compound & symmetry & method & a [Å] & lattice parameter b [Å] & c-axis length [Å] \\
\hline
CdZn7SeTe7 & P1 & r²SCAN & 4.309 & 8.319 & 13.43 \\